Calculated properties

Ti$_{2}$N (P4$_{2}$/mnm, tetragonal), chromium impurity atoms dissolved, rich limits set by the pure elements or spontaneous vacancies, ignoring other compounds | PBEsol on r2SCAN geometries (remark: the same calculation in r2SCAN missed its lab check) | Ti-rich equilibrium activation enthalpy of diffusion via V_Ti, with its most stable site as the zero of energy 6.65 eV | equilibrium E$_{a}$ for Ti-vacancy-assisted diffusion from the ground-state site, N-rich 4.44 eV